Simulation summary

formula, space group, system, functional, N(E) within ~0.4 eV of E_F [states/eV per atom]
Ru4Al, I4/m, -, r2SCAN, 1.132
TaV5Rh2, P-4m2, "Ta_Rh (q = 0) center, 32-site supercell", r2SCAN, 0.846
ScCoAl5, P4/mmm, "V_Al (q = 0) center (12-fold site), 28-site supercell", HSE06, 0.293
Y2Sc4Sn3O2, I4/mmm, "Ge substituting for Sn (8-fold site), 1 in 9", r2SCAN, 0.498